First-principles data

We ran r2SCAN+rVV10 on one adsorbed Ir atom at a B-type step (triangular microfacet) of Ir(111) with an alternating Ir–Ru step edge (remark: this method missed its lab check on barriers; the slab's magnetism may be an artefact; the added element's arrangement is assumed) and found that its energy barrier for adatom hops across the upper terrace is 0.381 eV, its diffusion barrier for hopping along the lower step edge is 0.969 eV, its energy barrier for an adatom at the upper step edge to hop down to the lower terrace is 0.341 eV, its Ehrlich–Schwöbel barrier via hopping (saddle-point energy at the step minus that on the terrace) is -0.227 eV, its downhill exchange barrier at the step, from the upper edge is 0.386 eV and its Ehrlich-Schwoebel (ES) barrier, exchange mechanism, as descent saddle minus terrace saddle is -0.182 eV.
When CH$_3$CH adsorbed on C49 TiSi$_2$(021) with Si termination (a < c < b setting) is calculated with rev-vdW-DF2, the smallest bond length between C of the adsorbate and Si of the surface is 1.85 angstrom, the smallest bond length between C of the adsorbate and Ti of the surface is 2.24 angstrom, the d_C–H of the adsorbed species is 1.10 angstrom and the intra-adsorbate C–C bond length is 1.52 angstrom.
When heavily chlorine-doped In$_2$O$_3$ (Ia-3) with 4.17% oxygen-site substitution (1.9×10²¹ cm⁻³) (periodic array of neutral dopants, at the undoped r2SCAN lattice) is calculated with r²SCAN (remark: not checked against measurements), the mean lattice strain Δa/a on cell relaxation is 1.104 %, the solute lattice expansion coefficient (linear strain per solute number density) is 5.78 Å^3 and the calculated change in E$_g$ due only to the lattice strain from the dopants is -0.188 eV.
We ran optB88-vdW//rev-vdW-DF2 on the reaction CO2* → CO* + O* on Ru(0001) precovered with 9.8 O per nm² (1.02 nm² cell) (remark: the same calculation in rev-vdW-DF2 missed its lab check on clean surfaces' barriers; it binds differently on the clean surface) and found that its change in transition-state energy from the clean surface, with both energies relative to the gas is 0.84 eV.
We ran LAK on r2SCAN geometries on an O atom (bonded to 1 Ga and 2 Zn; to 1 In, 1 Ga and 2 Zn without the defect; 2.75 Å from the defect) at an O vacancy holding one H (charge +1; as H on metal; the missing O was bonded to 3 In and 1 Zn; nearest metals Zn at 1.9 Å, In at 2.2 Å, In at 2.3 Å, In at 2.7 Å and Zn at 3.6 Å) in a-In–Ga–Zn–O with cation ratio In:Ga:Zn = 1:1:2 (remark: such values missed their lab check; a learned potential made the glass; includes a lasting rearrangement of the glass) and found that its oxygen-17 quadrupolar coupling C_Q is 2.42 MHz.
We ran r²SCAN on interstitial O next to interstitial O in monoclinic ZrO2 in P21/c (charge +2, C1 symmetry, local vibrational mode: the highest of 2, mainly a stretch of O-O) (remark: its lab check passed, but had no case like this) and found that its Δω$_{harm}$ (¹⁶O → ¹⁸O at both defect O atoms) is -25.1 1/cm and its harmonic mode shift Δν upon ¹⁸O labeling of one ¹⁶O site 1.48 Å away from the defect O is -24.6 1/cm.
We ran HSE06-D3(BJ)//r2SCAN+rVV10 on the reaction H* + H* → H2(g) (recombinative desorption) at two top atoms that surface each other across a trough (Si-H and Si-H) on Si(110) surface covered with adsorbed hydrogen (1.25 nm² cell) (remark: not checked against measurements) and found that its E$_{rxn}$ to fully separated products is 2.32 eV, its reaction energy with products still adsorbed is 2.27 eV and its E$_{des}$ of the gaseous product is 0.05 eV.
We ran transition-state theory on PBE0-D3(BJ) on the gas-phase reaction Lu(NEtMe)3 → LuH(NEtMe)2 + MeN=CHMe (remark: not checked against measurements; the saddle lies below the separated products) and found that its log10 of the high-pressure-limit unimolecular rate constant k∞ in s⁻¹ at 200 °C is 0.1, its log10 of the high-pressure-limit unimolecular rate constant k∞ in s⁻¹ at 300 °C is 3.7 and its log10 of the high-pressure-limit unimolecular rate constant k∞ in s⁻¹ at 400 °C is 6.3.
When the Al interstitial in GaN (charge +3, no free-carrier scattering, 1e20 defects/cm³) is calculated with HSE06 (partly with r2SCAN force constants) + T-matrix and Boltzmann transport (remark: the same calculation in r2SCAN missed its lab check on dopants that give free carriers; the defect's scattering is probably a little low), the average phonon-defect scattering rate at 1 THz due to force-constant changes only is 0.28 ns⁻¹, the average phonon-defect scattering rate at 1.5 THz due to force-constant changes only is 1.7 ns⁻¹, the average phonon-defect scattering rate at 2 THz due to force-constant changes only is 7.1 ns⁻¹, the average phonon-defect scattering rate at 3 THz due to force-constant changes only is 89 ns⁻¹, the average phonon-defect scattering rate at 4 THz due to force-constant changes only is 170 ns⁻¹ and the average phonon-defect scattering rate at 6 THz due to force-constant changes only is 150 ns⁻¹.
When the gas-phase ion-pair dissociation e⁻ + TaOCl → TaO⁺ + Cl⁻ + e⁻ is calculated with CCSD(T)//ωB97X-D3(BJ) (remark: not checked against measurements; a ground state's spin is unsure; lacks the spin-orbit correction), the thermodynamic threshold energy at 0 K is 8.78 eV.
When Cl(ads) on bare Cu(110), atomic adsorption (coverage 0.93 per nm²) is calculated with vdW-DF2 (remark: the same calculation in r2SCAN+rVV10 missed its lab check), the adsorption energy E$_{ads}$ (negative = exothermic) is -3.23 eV and the ΔE$_{ads}$ relative to ½ Cl$_2$(g) is -2.09 eV.
When the reaction O-W(NtBu)2(NMe2)* + H2O → O-W(NtBu)2(OH)* + HNMe2 (co-reactant's ligand exchange; following O-H* + W(NtBu)2(NMe2)2 → O-W(NtBu)2(NMe2)* + HNMe2; the grafted W is bonded to one O of the surface) on α-cristobalite SiO2(101) with 4.9 single silanols per nm² (1.63 nm² cell) is calculated with r2SCAN+rVV10, the Bader atomic charge Q(W) of the reacting atom in the transition-state structure is 2.58 e and the Bader atomic charge Q(N) of the reacting atom in the transition-state structure is -1.20 e.